DFT results

Task: estimate the PET-MAD-S 1.6 (machine-learned potential) result for Mo2 V7 (C2/m) (+2.25% biaxial strain in the (100) plane, other dimensions held).
Answer: E_strain 16.22 meV/atom and average in-plane stress (tensile positive) 8.343 GPa

Task: estimate the SCAN result for Ga4 N3 P1 (R3m) (at 8 GPa).
Answer: theoretical band gap Eg 0.0 eV